Computed values

| formula | space group | case | theory | result |
|---|---|---|---|---|
| NiPt3SiGe3 | Pm, No. 6 | Pt-site Pd (Pd_Pt) (next to 4 Ge, 4 Pt and 2 Si), 8.33% Pd-doped | r²SCAN+rVV10 | N(E) within ~0.4 eV of EF 0.294 states/eV per atom |
| CoPdTe4 | P2/m | under -1.6% of biaxial strain in the (001) plane ({10-10} on the underlying hexagonal axes) | r²SCAN | N(E) within ~0.4 eV of EF 0.356 states/eV per atom |
| RhK2F6 | P-3m1, No. 164 | neutral vacancy on the K sublattice (V_K), 27-atom supercell | r²SCAN | N(E) within ~0.4 eV of EF 0.378 states/eV per atom; spin polarisation of the electronic states near the Fermi level -83.33 %; cell spin magnetic moment 4 μB; largest local spin magnetic moment μ_spin 0.721 μB |
| ordered W0.5Mo0.5Te2 | Pmn2_1, No. 31 | - | DFT-LDA | N(E) within ~0.4 eV of EF 0.321 states/eV per atom |